formula, symmetry, method, 400–700 nm absorption cross section per volume of a sphere in water in the small-particle limit [μm²/μm³], 700–1350 nm absorption cross section per volume of a sphere in water in the small-particle limit [μm²/μm³]
Y2AgIn8, "P4/mmm, no. 123", r2SCAN, 12, 3.4
Na2Cu2SnS4, "C2/m, no. 12", r2SCAN, 9.8, 2.4
La6Ge2SbSe3, C2/m, r2SCAN+rVV10, 13, 6.6
La8RhIr3Au3, "R-3m, no. 166", r2SCAN, 18, 6.0
Sc6Al2ON, Fm-3m, r2SCAN, 14, 3.0
CeMg2P2, P-3m1, r2SCAN, 7.5, 13
Ca2Ag2Sn3, "Cmcm, no. 63", r2SCAN, 12, 8.1
V6P2N, C2/m, r2SCAN, 12, 4.2
ordered Zr0.5Ti0.5Au2, "P4/mmm, no. 123", r2SCAN, 14, 4.5
Pd4AgSn, "C2/m, no. 12", r2SCAN, 22, 5.2
Fe6GaSi, "P4/mmm, no. 123", r2SCAN, 16, 6.6
Ni3IrB2, "C2/m, no. 12", r2SCAN, 17, 5.2
Mg3In2Sn, "Cmmm, no. 65", r2SCAN, 7.9, 0.90
Sc3Au2Ga3, P-62m, r2SCAN, 17, 3.8
Zr2MoPt, "P4/mmm, no. 123", r2SCAN, 11, 4.2
SrNi3As2, "C2/m, no. 12", r2SCAN, 24, 8.6